Calculated properties

| compound | symmetry | system | functional | remark | result | experimental value |
|---|---|---|---|---|---|---|
| Mg₂BC₂ | I4/mmm | - | DFT (r2SCAN) | - | density of states within about 0.4 eV of the Fermi energy 0.188 states/eV per atom; G_VRH 49.32 GPa; Hill-averaged Young's modulus 129.0 GPa; largest normal-mode wavenumber at the simulation cell's Brillouin-zone center 1485 cm^-1; Voigt-Reuss-Hill Poisson ratio ν_VRH 0.308; longitudinal sound speed in the polycrystalline material 8.568 km/s | - |
| Ba₃Ti₂S₆ | I4/mmm | -0.5% (001) biaxial strain | DFT-PBEsol | - | density of states within about 0.4 eV of the Fermi energy 0.618 states/eV per atom; largest single-site spin moment (m_max) 0.000 μ_B; strain energy 0.614 meV atom⁻¹; average in-plane stress (σ_xx + σ_yy)/2 (tensile > 0) -0.759 GPa; spin polarization near E_F 3.85 % | - |
| Cs2BiSbN2 | Cm | - | hybrid DFT (HSE06) | doubtful: it relaxed to a cell whose proportions differ from the given one's by over 8% | density of states within about 0.4 eV of the Fermi energy 0.581 states/eV per atom; CsBiN–CsSbN mixing energy (C2/m endmembers as reference) -1.369 meV atom⁻¹ | - |
| SnGe₅P₆ | Cm | 3 GPa | HSE06+D3(BJ) | - | density of states within about 0.4 eV of the Fermi energy 0.054 states/eV per atom | - |
| CsKAgF₅ | Pmmm | - | TASK | - | density of states within about 0.4 eV of the Fermi energy 0.441 states/eV per atom | - |
| Nb₆InBi | Pm-3 | - | rev-vdW-DF2 | - | density of states within about 0.4 eV of the Fermi energy 1.166 states/eV per atom; largest normal-mode wavenumber at the simulation cell's Brillouin-zone center 194.9 cm^-1 | - |
| Ca₄IrRhAg₂N₂ | I4/mmm | - | rSCAN | - | density of states within about 0.4 eV of the Fermi energy 0.372 states/eV per atom | - |
| Hf2Ti2Al3 | P6/mmm | - | r²SCAN+SOC | - | density of states within about 0.4 eV of the Fermi energy 0.545 states/eV per atom | - |
| Ir₃Si₂ | C2/m | - | vdW-DF3-opt2 | - | density of states within about 0.4 eV of the Fermi energy 0.227 states/eV per atom | - |
| PdAl | R-3m | - | DFT (LDA) | - | density of states within about 0.4 eV of the Fermi energy 0.318 states/eV per atom | - |
| TaW₂C₂ | C2/m | - | HSE12s | - | density of states within about 0.4 eV of the Fermi energy 0.316 states/eV per atom | - |
| ordered Cd₀.₇₅Hg₀.₂₅TlCl | I-42m | -1.2% (001) biaxial strain | hybrid DFT (HSE06) | - | density of states within about 0.4 eV of the Fermi energy 0.103 states/eV per atom; strain energy 1.219 meV atom⁻¹; average in-plane stress (σ_xx + σ_yy)/2 (tensile > 0) -0.496 GPa | - |
| FePtNi₁₀ | C2/m | -1.6% [010] uniaxial strain | HISS | - | density of states within about 0.4 eV of the Fermi energy 0.184 states/eV per atom; spin polarization near E_F 5.27 %; largest single-site spin moment (m_max) 3.490 μ_B; strain energy 1.079 meV atom⁻¹; σ_uniaxial (tensile > 0) -2.032 GPa | - |
| CdAu₅Ag₂ | Immm | - | HSE12s | - | density of states within about 0.4 eV of the Fermi energy 0.251 states/eV per atom; Au₃Ag–Cd₃Ag mixing energy (Cmmm endmembers as reference) -70.24 meV atom⁻¹ | - |
| Mn3GaC | Pm-3m | - | HISS | - | density of states within about 0.4 eV of the Fermi energy 0.129 states/eV per atom; spin polarization near E_F 62.98 %; largest single-site spin moment (m_max) 3.979 μ_B | ordered moment = 1.8 μB (cubic, for Mn, 4.2 K) |
| Ti₆Hf₂NbIn₃ | Cmmm | - | r²SCAN+D3(BJ) | - | density of states within about 0.4 eV of the Fermi energy 1.126 states/eV per atom; Ti₂NbIn–Ti₂HfIn mixing energy (P4/mmm endmembers as reference) 9.004 meV atom⁻¹ | - |
| Mn₃CrAl₂B₄ | Cm | - | optB88-vdW+SOC | - | density of states within about 0.4 eV of the Fermi energy 0.578 states/eV per atom; largest single-site spin moment (m_max) 0.090 μ_B; maximum absolute m_orb over all atomic sites 0.003 μ_B | - |
| La3TlIn | Imm2 | - | WC | - | density of states within about 0.4 eV of the Fermi energy 1.101 states/eV per atom | - |
| LaPtSi | Fdd2 | - | DFT-PBEsol | - | density of states within about 0.4 eV of the Fermi energy 0.682 states/eV per atom; largest normal-mode wavenumber at the simulation cell's Brillouin-zone center 340.3 cm^-1 | - |
| Ga4Al3N4As3 | R3m | - | DFT (r2SCAN) | - | density of states within about 0.4 eV of the Fermi energy 0.074 states/eV per atom | - |
| ZrCu₂SiGe | Cmcm | - | r²SCAN+SOC | - | density of states within about 0.4 eV of the Fermi energy 0.264 states/eV per atom; ZrCu₂Si₂–ZrCu₂Ge₂ mixing energy (I4/mmm endmembers as reference) 4.852 meV atom⁻¹ | - |
| HfTi₄ZrN₆ | P4/mmm | - | DFT-PBEsol | - | density of states within about 0.4 eV of the Fermi energy 0.379 states/eV per atom; G_VRH 181.4 GPa; Hill-averaged Young's modulus 447.2 GPa; C11 526.3 GPa; C12 212.9 GPa; C13 111.9 GPa | - |
| ordered Cd₀.₅Hg₀.₅TlCl | P-4m2 | - | DFT-PBEsol | doubtful | density of states within about 0.4 eV of the Fermi energy 0.083 states/eV per atom | - |
| Ti₆C₅ | C2/m | - | DFT (r2SCAN) | - | density of states within about 0.4 eV of the Fermi energy 0.281 states/eV per atom | - |
| Hf₆NbCr₂In₃ | Cmmm | - | HSEsol | - | density of states within about 0.4 eV of the Fermi energy 0.455 states/eV per atom; Hf₂CrIn–Hf₂NbIn mixing energy (P4/mmm endmembers as reference) 23.74 meV atom⁻¹ | - |
| Ag₂In | C2/c | - | DFT (r2SCAN) | - | density of states within about 0.4 eV of the Fermi energy 0.269 states/eV per atom | - |
| Cu2Ni2AgAuIn4 | Cm | - | optB88-vdW | - | density of states within about 0.4 eV of the Fermi energy 0.417 states/eV per atom | - |
| ordered Ti₀.₈Zr₀.₂SSe | P3m1 | - | DFT (r2SCAN) | - | density of states within about 0.4 eV of the Fermi energy 0.264 states/eV per atom | - |
| L12 CrPd₃ | Pm-3m | -1.5% [001] uniaxial strain | MS0 | - | density of states within about 0.4 eV of the Fermi energy 1.033 states/eV per atom; largest single-site spin moment (m_max) 3.345 μ_B; strain energy 1.104 meV atom⁻¹; σ_uniaxial (tensile > 0) -1.675 GPa | - |
| La₄Cu₃Ge | Pmm2 | - | HISS | - | density of states within about 0.4 eV of the Fermi energy 0.811 states/eV per atom | - |
| PdAuIn₂ | P-3m1 | - | r²SCAN+D3(BJ)+SOC | - | density of states within about 0.4 eV of the Fermi energy 0.380 states/eV per atom | - |
| LaYPd2 | Pm | - | HISS | - | density of states within about 0.4 eV of the Fermi energy 0.521 states/eV per atom | - |